First-principles data

| formula | case | theory | remark | island binding energy per atom with respect to well-separated adatoms (> 0 if bound) [eV] | ΔE for detaching one adatom to infinite separation on the surface [eV] | energy per atom relative to the bulk metal [eV] | Eb/n relative to isolated gas-phase atoms (positive = bound) [eV] |
|---|---|---|---|---|---|---|---|
| Pt(111)-supported Ta2 cluster | lowest-energy structure found, unreacted with the surface | r2SCAN+rVV10 | this method missed its lab check; the program warned about an electronic state | -0.48 | -0.96 | 0.47 | 7.83 |